Simulation summary

Q: What does PBEsol give for a neutral N vacancy defect (Vac$_\text{N}$) in Ca$_3$GeN$_3$ (R$\bar{3}$) (28-atom supercell, referenced to the pure elements)?
A: The formation energy E$_f$ is 2.0 eV.

Task: estimate the PBEsol result for a neutral Se self-interstitial (Se$_\text{i}$) in Sc$_6$PtSe$_2$ (scandium platinum selenide) (P$\bar{6}$2m) (27-atom supercell, referenced to the pure elements).
Answer: formation energy E$_f$ 0.2 eV

Q: What does PBEsol give for a neutral Cu-on-Mg antisite in Mg2Pd3Cu3 (Pmmm) (32-atom cell, from the pure elements)?
A: The formation energy E$_f$ is 1.2 eV.

Task: estimate the LDA result for a neutral Sn interstitial in Zn2SnSe4 (P-42m) (28-atom cell, from the pure elements) (remark: doubtful: it includes the strain energy of another functional's geometry).
Answer: formation energy E$_f$ 1.2 eV

Task: estimate the PBEsol result for a neutral Hg vacancy defect (Vac$_\text{Hg}$) in Rh-Hg compound RhHg$_2$ (P4/mmm) (24-site supercell, μ_Rh at the Rh-rich limit).
Answer: formation energy E$_f$ 2.0 eV

Q: What does PET-OMat-S (machine-learned potential) give for a neutral Zn vacancy (next to 3 Se and 1 Te) in Cd3Zn2Se4Te (R3m) (40-atom cell, from the pure elements)?
A: The formation energy E$_f$ is 2.0 eV.

Q: What does SOGGA give for a neutral In vacancy defect (Vac$_\text{In}$) (11-fold site) in Ba-Pt-In compound BaPt$_4$In$_6$ (P$\bar{6}$m2) (33-atom supercell, referenced to the pure elements) (remark: doubtful: it includes the strain energy of another functional's geometry)?
A: The formation energy E$_f$ is 2.3 eV.

Task: estimate the PET-MAD-S 1.6 (machine-learned potential) result for a neutral Mg self-interstitial (Mg$_\text{i}$) in Sr-Mg-Zn compound SrMgZn (P31m) (27-atom supercell, referenced to the pure elements).
Answer: formation energy E$_f$ 1.5 eV

Task: estimate the r2SCAN result for a neutral In interstitial in InGa2AlS6 (C2/c) (40-atom cell, from the pure elements).
Answer: formation energy E$_f$ 2.5 eV

Task: estimate the LDA result for the neutral N interstitial (N$_\text{i}$) in Au-Zn compound Au$_3$Zn$_{13}$ (Amm2) (32-site supercell, μ_Zn at the Zn-rich limit) (remark: doubtful: it includes the strain energy of another functional's geometry).
Answer: formation energy E$_f$ -0.2 eV

Task: estimate the PBEsol result for a neutral Sb vacancy defect (Vac$_\text{Sb}$) in ordered ScAs$_{0.5}$Sb$_{0.5}$ (P6$_3$/mmc) (32-atom supercell, referenced to the pure elements).
Answer: formation energy E$_f$ 2.8 eV

Q: What does PET-MAD-S 1.6 (machine-learned potential) give for the neutral C interstitial (C$_\text{i}$) in Fe-Sn compound Fe$_3$Sn$_7$ (Im$\bar{3}$m) (40-site supercell, μ_Sn at the Sn-rich limit)?
A: The formation energy E$_f$ is 3.1 eV.